| compound | system | functional | remark | result |
|---|---|---|---|---|
| O_C near the interface of SiO2 with the polar (0001) and (000-1) faces of 4H-SiC | 0.5 Å into the 4H-SiC from interface 1, the Si face, (0001), of 4H-SiC against SiO2, at a site bonded to 4 Si, Fermi level at the VBM of 4H-SiC, against O2 molecules and graphite | HISS | one site in one model; not checked against measurements | formation energy of the defect with charge q = +2 -4.72 eV; formation energy of the defect with charge q = 0 -0.55 eV |
| CCCC(CF)O adsorbed on Al/Cu-terminated θ-CuAl2(101) | - | RPBE//rev-vdW-DF2 | the same calculation in rev-vdW-DF2 missed its lab check; the surface itself rearranges | energy of formation from CH4(g), H2O(g), HF(g) and H2(g) 11.32 eV |
| atomic Mo adsorbed on Si-terminated Mo3Si(110) precovered with 5.9 F per nm² | 1.35 nm² cell | RPBE//rev-vdW-DF2 | the same calculation in rev-vdW-DF2 missed its lab check on clean surfaces | formation energy relative to Mo(s) 1.47 eV; E_ads − E_ads(clean surface), positive if weaker 0.38 eV |
| OH on Al/Rh-terminated RhAl(110) with 6.9 preadsorbed Al(CH3) per nm² | cell cross-section 1.01 nm^2 | optB88-vdW//rev-vdW-DF2 | the same calculation in rev-vdW-DF2 missed its lab check on clean surfaces; the surface itself rearranges; the layer rearranges into a higher form than its reference, and a lower one may exist; an adsorbed state may be short-lived | ΔEf [H2O(g)/H2(g) reference] -0.21 eV; E_ads − E_ads(clean surface), positive if weaker 0.55 eV |
| cyclo-CH2CH2CH2CHCHCH adsorbed on Pt(111) | - | r2SCAN+rVV10//rev-vdW-DF2 | the same calculation in rev-vdW-DF2 missed its lab check | ΔEf [CH4(g)/H2(g) reference] 4.17 eV |
| N replacing O near the interface of an amorphous HfO2 layer on amorphous InGaZn4O7 | 0.2 Å into the amorphous InGaZn4O7 from interface 2, at a site bonded to 2 Hf + 1 Zn, Fermi level at the VBM of amorphous InGaZn4O7, against N2 molecules and O2 molecules | hybrid DFT (HSE06) | one site in one model; not converged with the cell's size; not checked against measurements | formation energy of the defect with charge q = +5 -5.30 eV |
| CH3C(CH2)N* on Si-terminated CoSi2(111) precovered with 16.1 Si*/nm² | cell cross-section 1.12 nm^2 | optB88-vdW//rev-vdW-DF2 | the same calculation in rev-vdW-DF2 missed its lab check on clean surfaces | reaction energy to form it from the gases CH4, NH3 and H2 2.41 eV; E_ads − E_ads(clean surface), positive if weaker 0.31 eV |
| atomic N adsorbed on Ir(211) precovered with 3.7 CHC per nm² | 1.09 nm² cell | r2SCAN+rVV10//rev-vdW-DF2 | the same calculation in rev-vdW-DF2 missed its lab check on clean surfaces; the search may have missed a lower arrangement of the layer | ΔEf [NH3(g)/H2(g) reference] 1.01 eV; E_ads − E_ads(clean surface), positive if weaker 0.78 eV |
| near-interface Si vacancy, HfO2/SiO2 on (001) Si | depth 4.4 Å into Si measured from interface 1, the upper Si(001) face facing SiO2, site bonded to 4 Si, Fermi energy at the Si VBM, μ_Si referenced to Si | hybrid DFT (HSE06) | one site in one model; the defect moves or rebonds away from this site; not converged with the cell's size; not checked against measurements | formation energy of the defect with charge q = +2 3.80 eV |
| CH2CHCH2 adsorbed on Si-terminated PtSi(011) (b < a < c) precovered with 15.8 Si nm⁻² | cell cross-section 1.58 nm^2 | optB88-vdW//rev-vdW-DF2 | the same calculation in rev-vdW-DF2 missed its lab check on clean surfaces; the surface itself rearranges; the search may have missed a lower arrangement of the layer | ΔEf [CH4(g)/H2(g) reference] 1.69 eV; E_ads − E_ads(clean surface), positive if weaker -0.07 eV |
| interstitial fluorine in amorphous gallium zinc oxide (Ga:Zn = 5:1) | site where it relaxes to a fluoride ion in the -1 charge state, F coordinated to Ga (1.96 Å) and Zn (2.23 Å), Fermi level at the CBM, relative to ½F2 | hybrid DFT (HSE06) | a learned potential made the glass; not checked against measurements; one site in one model | formation energy at charge -1 -3.76 eV |
| IrCl adsorbed on Al/Ir-terminated IrAl(110) precovered with 3.9 I per nm² | 1.02 nm² cell | r2SCAN+rVV10//rev-vdW-DF2 | the same calculation in rev-vdW-DF2 missed its lab check on clean surfaces | formation energy E_f with respect to solid iridium and gaseous HCl and H2 0.43 eV; E_ads − E_ads(clean surface), positive if weaker 0.32 eV |
| interstitial O near the interface of amorphous Al2O3 on amorphous In3GaZn2O8 | 1.4 Å into the amorphous Al2O3 from interface 2, bonded to 1 Al + 2 O at charge +2, bonded to 3 Al + 1 In at charge -2, Fermi level at the VBM of amorphous In3GaZn2O8, against O2 molecules | DFT (r2SCAN) | one site in one model; not checked against measurements | formation energy of the defect with charge q = +1 1.68 eV; formation energy of the defect with charge q = 0 0.99 eV; formation energy of the defect with charge q = -1 1.61 eV |
| CH2 on CH3/Ru(10-15) at a precoverage of 7.4 CH3/nm² | cell cross-section 1.35 nm^2 | rev-vdW-DF2 | this method missed its lab check on clean surfaces | ΔEf [CH4(g)/H2(g) reference] 0.95 eV; E_ads − E_ads(clean surface), positive if weaker 0.60 eV |
| SiHI2* on Si-terminated tetragonal WSi2(112) with I* preadsorbed at 5.6 nm⁻² | cell cross-section 1.24 nm^2 | r2SCAN+rVV10//rev-vdW-DF2 | the same calculation in rev-vdW-DF2 missed its lab check on clean surfaces; the surface itself rearranges; the layer rearranges into a higher form than its reference, and a lower one may exist; the layer has a lower arrangement that the search missed; may include a further rebuilding of the surface | reaction energy to form it from the gases HI, SiH4 and H2 -1.41 eV |
| Si on Hf's site near the interface of monoclinic HfO2(001) on amorphous SiO2 | 1.3 Å into the monoclinic HfO2 from interface 1, at a site bonded to 7 O, Fermi level at the VBM of monoclinic HfO2, against Si and hcp Hf | hybrid DFT (HSE06) | one site in one model; a hybrid's energy for a metal is a doubtful reference; not checked against measurements | formation energy of the defect with charge q = +2 0.61 eV; formation energy of the defect with charge q = +1 2.06 eV; formation energy of the defect with charge q = 0 3.04 eV; formation energy of the defect with charge q = -1 8.50 eV; formation energy of the defect with charge q = -2 13.25 eV |
| CH3CHI on acac-precovered Mo(110) (2.3 acac/nm²) | 1.75 nm² cell, acac: acetylacetonate | r2SCAN+rVV10//rev-vdW-DF2 | the same calculation in rev-vdW-DF2 missed its lab check on clean surfaces; an adsorbed state may be short-lived; the layer has a lower arrangement that the search missed | reaction energy to form it from the gases CH4, HI and H2 1.02 eV |
| Cl_O defect in a-Ga-Zn-O (Ga/Zn = 1/5) | O site originally coordinated by two Ga (1.80, 1.82 Å) and one Zn (1.96 Å), Fermi level at the CBM, referenced to ½Cl2 and ½O2 | DFT (r2SCAN) | a learned potential made the glass; not checked against measurements; one site in one model; includes a lasting rearrangement of the glass | formation energy at charge +1 1.27 eV |
| atomic H on Ni-precovered (7.8 nm⁻²) Ni/Si-terminated NiSi(111) | cell cross-section 1.16 nm^2 | rev-vdW-DF2 | this method missed its lab check on clean surfaces | H2(g)-referenced formation energy -0.64 eV; E_ads − E_ads(clean surface), positive if weaker -0.03 eV |
| adsorbed ZrHCl3 on the Al-terminated ZrAl3(110) slab in the D0₂₃ structure | - | RPBE//rev-vdW-DF2 | the same calculation in rev-vdW-DF2 missed its lab check | formation energy E_f with respect to solid zirconium and gaseous HCl and H2 -5.40 eV |
| CH2CNHCH/Ni(111) | - | optB88-vdW//rev-vdW-DF2 | the same calculation in rev-vdW-DF2 missed its lab check | reaction energy to form it from the gases CH4, NH3 and H2 3.70 eV |
| cyclo[CCCHCHCH] adsorbed on the mixed Al/Cu termination of η2-CuAl(001), axes labelled b < c < a | - | optB88-vdW//rev-vdW-DF2 | the same calculation in rev-vdW-DF2 missed its lab check | ΔEf [CH4(g)/H2(g) reference] 5.54 eV |
| extra hydrogen atom in an interstitial position near the boundary between HfO2 (amorphous) and WS2 (monolayer) | 0.4 Å into the monolayer WS2 from interface 1, bonded to 1 O at charge +1, bonded to 1 Hf at charge -1, Fermi level at the VBM of monolayer WS2, against H2 molecules | r2SCAN+rVV10 | one site in one model; its depth differs with its charge; not checked against measurements | formation energy of the defect with charge q = -1 2.02 eV |
| interstitial O in the Si4O5N2/Si(001) interface region | 0.5 Å into the amorphous Si4O5N2 from interface 1, bonded to 2 Si at charge 0, Fermi level at the VBM of Si, against O2 molecules | HISS | one site in one model; the defect moves or rebonds away from this site; not checked against measurements | formation energy of the defect with charge q = 0 -4.93 eV |